{"compound": "Ta4CN", "space_group": "No. 164", "system": "partner: Cu(111)", "method": "r2SCAN meta-GGA", "W_adh with Cu(111) (DFT, r²SCAN) [J/m^2]": 3.94}
{"compound": "Nb2CP", "space_group": "P63/mmc", "system": "partner: Cu(111)", "method": "r2SCAN meta-GGA", "W_adh with Cu(111) (DFT, r²SCAN) [J/m^2]": 1.43, "ratio of work of adhesion to work of cohesion for the interface with Cu(111) (DFT-r2SCAN)": 0.46, "γ_int with Cu(111) (r2SCAN) [J/m^2]": 2.04}
{"compound": "Ta3MoNi2B4", "space_group": "No. 25", "system": "partner: Cu(111), face: (1 0 1)", "method": "r2SCAN meta-GGA", "W_adh with Cu(111) (DFT, r²SCAN) [J/m^2]": 3.97, "ratio of work of adhesion to work of cohesion for the interface with Cu(111) (DFT-r2SCAN)": 1.27}